DFT (r2SCAN) run on In2IrO6 (Pnnm) finished: splitting between the top valence band and the next same-spin band = 0.00 eV
DFT (r2SCAN) run on Sc3CBi (Cmcm) finished: C-site Vzz = 0.41 ×10²¹ V/m², asymmetry parameter of the electric field gradient at C = 0.55, Bi-site Vzz = 41.6 ×10²¹ V/m², asymmetry parameter of the electric field gradient at Bi = 0.47, magnitude of the Bi quadrupole coupling constant = 424 MHz, highest NQR transition frequency for Bi = 69.5 MHz
DFT (r2SCAN) run on Sr2Pb3O8 (C2/m) finished: theoretical band gap = 1.66 eV
r2SCAN+rVV10 run on Ra5Po4S (Immm) finished: S-site Vzz = -1.64 ×10²¹ V/m², asymmetry parameter of the electric field gradient at S = 0.99, magnitude of the S quadrupole coupling constant = 2.75 MHz, highest NQR transition frequency for S = 1.58 MHz